Simulation summary

Calculations on Sn3S4Se2 (Cm) with DFT (LDA) yield a theoretical band gap of 0.71 eV.

Calculations on GaAl2PAs2 (P3m1) with DFT-PBE yield a theoretical band gap of 1.29 eV.

Calculations on the (010) surface plane of SnGeS2 (Cm) (t_film = 5.8 Å) with HSE06@PBE yield a theoretical band gap of 0.53 eV.

With DFT-PBEsol, we obtain for the (11-20) surface plane of dimolybdenum nitride (R-3m) (t_film = 4.4 Å) a theoretical band gap of 0.00 eV. Measurements on bulk Mo2N (phase not stated) find a band gap of 0 eV (a metal, no gap).

With HSE06@PBE, we obtain for the (110) surface plane of gallium arsenide (t_film = 14.2 Å) a theoretical band gap of 1.31 eV. As measured, bulk GaAs (sphalerite, F-43m) has a band gap of 1.43 eV (at Γ).

Calculations on hcp Ca (P63/mmc) with DFT (LDA) yield a theoretical band gap of 0.00 eV. As measured, Ca (phase not stated) has a band gap of 0 eV (metallic, no gap).

With DFT (LDA), we obtain for W3Ge2Si4 (Fmm2) a theoretical band gap of 0.00 eV.

Calculations on the (110) surface plane of Hg2SeTe (Pmc2_1) (t_film = 3.9 Å) with HSEsol yield a theoretical band gap of 1.56 eV.

Calculations on silver nitrite (Imm2) with HSE06@PBE yield a theoretical band gap of 2.77 eV.

Calculations on AlB3N4 (Amm2) with HSE06@PBE yield a theoretical band gap of 4.66 eV.

Calculations on TiGe2O6 (C2/c) with HSE03 yield a theoretical band gap of 4.78 eV.

Calculations on γ-germanium nitride with DFT-r2SCAN yield a theoretical band gap of 2.64 eV.